Computed values

Task: estimate the ωB97M-V/SMD//B3LYP-D4 with 12 explicit outer waters result for [In(C<sub>7</sub>H<sub>6</sub>N<sub>2</sub>)(OH)(H<sub>2</sub>O)<sub>4</sub>]2+ in water (octahedral, singlet, ligand bound by 1 ring N, protonated at ring N; ligand, in any protonation state: benzimidazole).
Answer: total IAO charge of the explicit outer hydration shell 0.57 e

Task: estimate the ωB97M-V/SMD//B3LYP-D4 with 12 explicit outer waters result for aqueous-phase [PbCl(H<sub>2</sub>O)<sub>3</sub>]+ (SS-4 geometry, singlet spin state).
Answer: total IAO charge of the explicit outer hydration shell 0.29 e

Task: estimate the ωB97M-V/SMD//B3LYP-D4 with 12 explicit outer waters result for the aqueous species Al(C<sub>6</sub>H<sub>4</sub>O<sub>2</sub>)<sub>2</sub>(H<sub>2</sub>O)<sub>2</sub>⁻ (octahedral, singlet, ligand bound by 4 phenolic O; ligand, in any protonation state: catecholate).
Answer: total IAO charge of the explicit outer hydration shell -0.16 e

Q: What does ωB97M-V/SMD//B3LYP-D4 with 12 explicit outer waters give for the water-solvated [Ta(C<sub>3</sub>H<sub>2</sub>O<sub>4</sub>)(C<sub>3</sub>H<sub>3</sub>O<sub>4</sub>)(OH)<sub>2</sub>(H<sub>2</sub>O)] complex (octahedral, singlet, ligand bound by 3 carboxyl O, protonated at carboxyl O; ligand, in any protonation state: malonate)?
A: The total IAO charge of the explicit outer hydration shell is 0.15 e.

Task: estimate the ωB97M-V/SMD//B3LYP-D4 with 12 explicit outer waters result for the water-solvated [Zn(C<sub>4</sub>H<sub>5</sub>NO<sub>4</sub>)(H<sub>2</sub>O)<sub>3</sub>] complex (octahedral, singlet, ligand bound by 1 amine N and 2 carboxyl O; ligand, in any protonation state: L-aspartate).
Answer: total IAO charge of the explicit outer hydration shell 0.05 e

Task: estimate the ωB97M-V/SMD//B3LYP-D4 with 12 explicit outer waters result for the water-solvated [Cu(C<sub>2</sub>O<sub>4</sub>)(H<sub>2</sub>O)<sub>4</sub>] complex (octahedral, doublet, ligand bound by 2 carboxyl O; ligand, in any protonation state: oxalate).
Answer: total IAO charge of the explicit outer hydration shell 0.16 e

Task: estimate the ωB97M-V/SMD//B3LYP-D4 with 12 explicit outer waters result for the aqueous species ZrF<sub>5</sub>(H<sub>2</sub>O)⁻ (octahedral structure, 2S + 1 = 1).
Answer: total IAO charge of the explicit outer hydration shell -0.03 e

Task: estimate the ωB97M-V/SMD//B3LYP-D4 with 12 explicit outer waters result for aqueous-phase [Ir(NH<sub>3</sub>)<sub>3</sub>(H<sub>2</sub>O)<sub>3</sub>]3+ (octahedral structure, 2S + 1 = 1).
Answer: total IAO charge of the explicit outer hydration shell 0.70 e

Q: What does ωB97M-V/SMD//B3LYP-D4 with 12 explicit outer waters give for aqueous [Fe(NH2OH)(OH)(H2O)4]⁺ (octahedral, quintet, ligand bound by 1 amine N, protonated at O on N; ligand, in any protonation state: hydroxylamine)?
A: The total IAO charge of the explicit outer hydration shell is 0.16 e.

Q: What does ωB97M-V/SMD//B3LYP-D4 with 12 explicit outer waters give for aqueous [Cu(C2H6O2)(H2O)5]²⁺ (octahedral, doublet, ligand bound by 1 alcohol OH, protonated at alcohol O and coordinated alcohol O; ligand, in any protonation state: ethylene glycol) (remark: a species often fell apart among outer waters)?
A: The total IAO charge of the explicit outer hydration shell is 0.52 e.

Q: What does ωB97M-V/SMD//B3LYP-D4 with 12 explicit outer waters give for aqueous-phase [Fe(NH<sub>2</sub>OH)<sub>2</sub>(H<sub>2</sub>O)<sub>4</sub>]3+ (octahedral, sextet, ligand bound by 2 O on N, protonated at amine N ×2; ligand, in any protonation state: hydroxylamine)?
A: The total IAO charge of the explicit outer hydration shell is 0.74 e.

Task: estimate the ωB97M-V/SMD//B3LYP-D4 with 12 explicit outer waters result for [ScF<sub>5</sub>(H<sub>2</sub>O)]2− in water (octahedral structure, 2S + 1 = 1).
Answer: total IAO charge of the explicit outer hydration shell -0.37 e

Q: What does ωB97M-V/SMD//B3LYP-D4 with 12 explicit outer waters give for aqueous-phase [Ag(C<sub>3</sub>H<sub>4</sub>N<sub>2</sub>)(H<sub>2</sub>O)<sub>2</sub>]+ (trigonal planar, singlet, ligand bound by 1 ring N, protonated at ring N; ligand, in any protonation state: pyrazole)?
A: The total IAO charge of the explicit outer hydration shell is 0.25 e.

Task: estimate the ωB97M-V/SMD//B3LYP-D4 with 12 explicit outer waters result for aqueous-phase [Co(HSO<sub>4</sub>)(H<sub>2</sub>O)<sub>5</sub>]+ (octahedral, quartet, ligand bound by 1 sulfuryl O, protonated at sulfuryl O; ligand, in any protonation state: sulfate).
Answer: total IAO charge of the explicit outer hydration shell 0.49 e

Task: estimate the ωB97M-V/SMD//B3LYP-D4 with 12 explicit outer waters result for the aqueous species Ag(C<sub>3</sub>H<sub>2</sub>O<sub>4</sub>)(H<sub>2</sub>O)⁻ (T-shaped, singlet, ligand bound by 2 carboxyl O; ligand, in any protonation state: malonate).
Answer: total IAO charge of the explicit outer hydration shell -0.36 e

Task: estimate the ωB97M-V/SMD//B3LYP-D4 with 12 explicit outer waters result for the aqueous species TaF<sub>4</sub>(OH)<sub>2</sub>⁻ (octahedral structure, 2S + 1 = 1).
Answer: total IAO charge of the explicit outer hydration shell -0.09 e

Q: What does ωB97M-V/SMD//B3LYP-D4 with 12 explicit outer waters give for the water-solvated [NbF<sub>4</sub>(OH)(H<sub>2</sub>O)] complex (octahedral structure, 2S + 1 = 1) (remark: a species often fell apart among outer waters)?
A: The total IAO charge of the explicit outer hydration shell is 0.29 e.

Task: estimate the ωB97M-V/SMD//B3LYP-D4 with 12 explicit outer waters result for the aqueous species InF<sub>4</sub>(H<sub>2</sub>O)<sub>2</sub>⁻ (octahedral structure, 2S + 1 = 1).
Answer: total IAO charge of the explicit outer hydration shell -0.06 e

Q: What does ωB97M-V/SMD//B3LYP-D4 with 12 explicit outer waters give for the aqueous species MoO<sub>2</sub>(HPO<sub>4</sub>)(OH)(H<sub>2</sub>O)<sub>2</sub>⁻ (octahedral, singlet, ligand bound by 1 phosphoryl O, protonated at phosphoryl O; ligand, in any protonation state: phosphate)?
A: The total IAO charge of the explicit outer hydration shell is -0.08 e.

Task: estimate the ωB97M-V/SMD//B3LYP-D4 with 12 explicit outer waters result for aqueous [Zn(C3H4N2)(H2O)5]²⁺ (octahedral, singlet, ligand bound by 1 ring N, protonated at ring N; ligand, in any protonation state: imidazole).
Answer: total IAO charge of the explicit outer hydration shell 0.49 e

Q: What does ωB97M-V/SMD//B3LYP-D4 with 12 explicit outer waters give for aqueous [CdF3(OH)(H2O)2]²⁻ (octahedral, singlet)?
A: The total IAO charge of the explicit outer hydration shell is -0.62 e.

Task: estimate the ωB97M-V/SMD//B3LYP-D4 with 12 explicit outer waters result for [Ta(O<sub>2</sub>)<sub>2</sub>(OH)<sub>3</sub>]2− in water (pentagonal bipyramidal, singlet, ligand bound by 4 O; ligand, in any protonation state: peroxide).
Answer: total IAO charge of the explicit outer hydration shell -0.55 e

Q: What does ωB97M-V/SMD//B3LYP-D4 with 12 explicit outer waters give for aqueous-phase [Cr(C<sub>2</sub>O<sub>4</sub>)(H<sub>2</sub>O)<sub>4</sub>]+ (octahedral, quartet, ligand bound by 2 carboxyl O; ligand, in any protonation state: oxalate)?
A: The total IAO charge of the explicit outer hydration shell is 0.52 e.

Task: estimate the ωB97M-V/SMD//B3LYP-D4 with 12 explicit outer waters result for aqueous [SnF3(OH)]²⁻ (seesaw, singlet).
Answer: total IAO charge of the explicit outer hydration shell -0.60 e